Calculated properties

Ga<sub>2</sub>Pd<sub>5</sub>Y [#71] by DFT-r2SCAN => Ga 4p electron count per atom (filled states) 2.1, occupied Ga 4p band center relative to the Fermi level -3.53 eV
Hf3Co [Cmcm] by DFT-r2SCAN (remark: metallic, and in good metals electrons carry most of the heat) => ratio of bulk modulus to shear modulus 2.94, longitudinal acoustic velocity 3.66 km/s, sound velocity v<sub>T</sub> (shear mode) 1.77 km/s, v<sub>m</sub> 1.99 km/s, Debye temperature T<sub>D</sub> 221 K, minimum lattice contribution to the thermal conductivity 0.56 W/m·K
Al<sub>4</sub>AuPd<sub>3</sub> [#146] by DFT-r2SCAN => reflectivity (450 nm) 54 %, reflectivity (550 nm) 46 %, reflectivity (633 nm) 49 %, reflectivity (650 nm) 50 %
RuMoCaP<sub>2</sub> [#119] by DFT-r2SCAN => absorptive part ε<sub>2</sub> of the interband dielectric function averaged from 800 to 2500 nm 26